Calculated properties

* Ti3NbP5 (space group P21/m): r2SCAN+rVV10 mass density 4.68 g/cm³, energy above the convex hull of competing phases 163 meV atom⁻¹, cohesive energy per atom 5.35 eV atom⁻¹, N(EF) 0.66 per eV per atom
* Na2AlO(BO3) (space group P21/c): DFT-r2SCAN mass density 2.46 g/cm³, cohesive energy per atom 5.52 eV atom⁻¹
* ScAg3Sb2 (space group P4/nmm): r2SCAN+rVV10 mass density 8.22 g/cm³, energy above the convex hull of competing phases 45 meV atom⁻¹, cohesive energy per atom 3.55 eV atom⁻¹, N(EF) 0.22 per eV per atom
* HfAlC (space group P-3): DFT-r2SCAN mass density 8.45 g/cm³, energy above the convex hull of competing phases 55 meV atom⁻¹, cohesive energy per atom 6.54 eV atom⁻¹, N(EF) 0.12 per eV per atom
* Ni2OsO4 (space group I41/amd): r2SCAN+U mass density 8.59 g/cm³, energy above the convex hull of competing phases 268 meV atom⁻¹
* SrNb2O4 (space group P21/c): DFT-r2SCAN mass density 5.97 g/cm³, cohesive energy per atom 6.61 eV atom⁻¹
* Cu2FeSc3O7 (space group R3m): r2SCAN+U mass density 4.47 g/cm³, energy above the convex hull of competing phases 19 meV atom⁻¹
* In2SbTe5 (space group C2/m): r2SCAN+rVV10 mass density 5.55 g/cm³, energy above the convex hull of competing phases 61 meV atom⁻¹, cohesive energy per atom 2.82 eV atom⁻¹, N(EF) 0.07 per eV per atom
* ZnGaN2 (space group P-3m1): DFT-r2SCAN mass density 5.23 g/cm³, energy above the convex hull of competing phases 119 meV atom⁻¹, cohesive energy per atom 3.69 eV atom⁻¹, N(EF) 0.15 per eV per atom
* Ti15CrGa8 (space group P-6m2): DFT-r2SCAN mass density 5.75 g/cm³, energy above the convex hull of competing phases 21 meV atom⁻¹, cohesive energy per atom 4.45 eV atom⁻¹, N(EF) 0.52 per eV per atom
* Sr5O4 (space group I4/m): DFT-r2SCAN mass density 4.60 g/cm³, energy above the convex hull of competing phases 94 meV atom⁻¹, cohesive energy per atom 4.81 eV atom⁻¹
* BiRuO5 (space group C2/c): r2SCAN+rVV10 mass density 5.86 g/cm³, energy above the convex hull of competing phases 145 meV atom⁻¹, cohesive energy per atom 4.29 eV atom⁻¹
* LaNbO (space group P-1): DFT-r2SCAN mass density 7.78 g/cm³, energy above the convex hull of competing phases 77 meV atom⁻¹, cohesive energy per atom 6.37 eV atom⁻¹, N(EF) 0.68 per eV per atom
* ZrZnBi2 (space group C2/m): r2SCAN+rVV10 mass density 9.90 g/cm³, energy above the convex hull of competing phases 80 meV atom⁻¹, cohesive energy per atom 3.42 eV atom⁻¹, N(EF) 0.34 per eV per atom
* CrNb4S8 (space group R3m): r2SCAN+rVV10 mass density 4.84 g/cm³, energy above the convex hull of competing phases 32 meV atom⁻¹, cohesive energy per atom 5.57 eV atom⁻¹, N(EF) 0.36 per eV per atom
* CaZnHf2N4 (space group C2/m): DFT-r2SCAN mass density 8.45 g/cm³, energy above the convex hull of competing phases 44 meV atom⁻¹, cohesive energy per atom 5.88 eV atom⁻¹
* Ag2ZnPtS4 (space group P21/c): r2SCAN+rVV10 mass density 6.83 g/cm³, cohesive energy per atom 3.62 eV atom⁻¹
* RhVS4 (space group P1): r2SCAN+rVV10 mass density 4.69 g/cm³, energy above the convex hull of competing phases 59 meV atom⁻¹, cohesive energy per atom 4.62 eV atom⁻¹, N(EF) 0.39 per eV per atom
* SrZnTe2 (space group P3m1): DFT-r2SCAN mass density 4.98 g/cm³, energy above the convex hull of competing phases 197 meV atom⁻¹, cohesive energy per atom 3.06 eV atom⁻¹
* PbScO(BO3) (space group Pnma): r2SCAN+U+rVV10 mass density 5.81 g/cm³
* Cu2ZrO4 (space group P-1): DFT-r2SCAN mass density 6.11 g/cm³, energy above the convex hull of competing phases 87 meV atom⁻¹, cohesive energy per atom 5.51 eV atom⁻¹
* Li2TcI6 (space group P-31m): DFT-r2SCAN mass density 4.99 g/cm³, energy above the convex hull of competing phases 100 meV atom⁻¹, cohesive energy per atom 2.55 eV atom⁻¹
* Ba2CuTiN3 (space group Pmma): DFT-r2SCAN mass density 5.43 g/cm³, cohesive energy per atom 4.88 eV atom⁻¹
* copper germanate (space group P21/c): r2SCAN+U mass density 5.98 g/cm³, energy above the convex hull of competing phases 61 meV atom⁻¹ [expt.: CuGeO3 (Pmma): density 5.11 g/cm³]